First-principles data

r2SCAN meta-GGA run on Si3N4 (P63/m), beta-Si3N4 structure type, [2-1-10] compression test, cell otherwise relaxed (remark: the structure may change to another form before the highest stress) finished: Si-N bond length (most elongated or least shortened bond) under a compressive strain of 14.5% = 1.762 angstrom, Si-N bond length (most elongated or least shortened bond) under a compressive strain of 14.8% = 1.761 angstrom, Si-N bond length (most elongated or least shortened bond) under a compressive strain of 15% = 1.762 angstrom, Si-N bond length (most elongated or least shortened bond) under a compressive strain of 15.2% = 1.762 angstrom, Si-N bond length (most elongated or least shortened bond) under a compressive strain of 15.5% = 1.763 angstrom, Si-N bond length (most elongated or least shortened bond) under a compressive strain of 15.8% = 1.763 angstrom